Simulation summary

formula	space group	method	remark	K/G	longitudinal acoustic velocity [km s⁻¹]	sound velocity v$_T$ (shear mode) [km s⁻¹]	average acoustic velocity [km s⁻¹]	Debye characteristic temperature [K]	minimal lattice thermal conductivity (k$_{min}$) [W/(m·K)]
orthorhombic Pt$_3$CdO$_6$	Cmmm, no. 65	r2SCAN	-	2.85	5.36	2.62	2.94	386	1.1
hexagonal potassium hexafluorotitanate (K$_2$TiF$_6$)	P6$_3$mc, no. 186	r2SCAN	-	1.91	3.96	2.20	2.45	296	0.77
cubic perovskite cesium calcium fluoride	-	r2SCAN	-	1.79	4.81	2.72	3.03	341	0.82
MnFeSn	Cmcm	r2SCAN	metallic, and in good metals electrons carry most of the heat	1.82	4.66	2.62	2.92	345	0.87
rhombohedral Sn$_2$SrAs$_2$	R$\bar{3}$m, no. 166	r²SCAN+rVV10	-	1.35	4.08	2.49	2.75	271	0.55
La12Cr5C15	P-62m	r2SCAN	metallic, and in good metals electrons carry most of the heat	1.98	5.23	2.87	3.20	365	0.90
orthorhombic RuCrP	Pnma, no. 62	r2SCAN	-	1.70	6.65	3.82	4.24	532	1.4
trigonal TiHfSbAs	P$\bar{3}$m1, no. 164	r2SCAN	metallic, and in good metals electrons carry most of the heat	1.81	4.83	2.72	3.03	330	0.77
monoclinic Co$_2$Er$_3$Ge$_4$	C2/m, no. 12	r2SCAN	metallic, and in good metals electrons carry most of the heat	1.66	4.49	2.60	2.88	326	0.78
orthorhombic rubidium difluoroiodate (RbIO$_2$F$_2$)	Pca2$_1$, no. 29	r2SCAN	-	2.47	2.84	1.46	1.63	182	0.45
LaBiO2S	P21/m	r2SCAN	-	2.65	4.07	2.04	2.29	250	0.61
ScNb3In2C2	P3m1	r2SCAN	metallic, and in good metals electrons carry most of the heat	1.48	6.17	3.68	4.07	479	1.2
cubic CoSrNaH$_6$	F$\bar{4}$3m, no. 216	r2SCAN	-	1.54	5.07	2.99	3.31	450	1.3
orthorhombic W$_2$TiSi$_6$	C222, no. 21	r2SCAN	metallic, and in good metals electrons carry most of the heat	1.27	7.27	4.51	4.97	621	1.6
In2SnBi	Pmmn	r²SCAN+rVV10	metallic, and in good metals electrons carry most of the heat	2.12	3.18	1.71	1.91	188	0.40
orthorhombic Ni$_2$CoSc$_2$	Immm, no. 71	r2SCAN	metallic, and in good metals electrons carry most of the heat	5.45	5.07	1.95	2.21	265	0.81
orthorhombic Al$_2$NiS$_4$	Imma, no. 74	r2SCAN	-	2.41	6.61	3.41	3.82	439	1.1
triclinic iron(II) titanate (FeTiO$_3$)	P1, no. 1	r²SCAN+U	-	2.78	7.59	3.75	4.21	570	1.7
orthorhombic InBiS$_3$	Pnma, no. 62	r²SCAN+rVV10	-	2.15	3.48	1.86	2.08	215	0.48
VCo2Zn	P4/mmm	r2SCAN	metallic, and in good metals electrons carry most of the heat	1.86	6.08	3.40	3.78	495	1.4
Sr4Sn5Si2	P2/m	r2SCAN	metallic, and in good metals electrons carry most of the heat	1.48	3.86	2.30	2.55	244	0.49
tetragonal CuNi$_4$Mg$_5$	P4/mmm, no. 123	r2SCAN	metallic, and in good metals electrons carry most of the heat	2.01	5.53	3.03	3.37	417	1.1
orthorhombic CoLa$_2$O$_4$	-	r²SCAN+U	-	2.16	5.65	3.02	3.38	418	1.1
cubic AlIrRuFe	F$\bar{4}$3m, no. 216	r2SCAN	metallic, and in good metals electrons carry most of the heat	1.82	6.02	3.39	3.77	474	1.3